Calculated properties

Compound	Symmetry	System	Theory	Computed minimum vertical band gap [eV]
Sn2SeTe	Cm	-1% uniaxial strain along [100]	hybrid DFT (HSE06)	1.129
La2NTeF	No. 12	-	DFT (r2SCAN)	1.983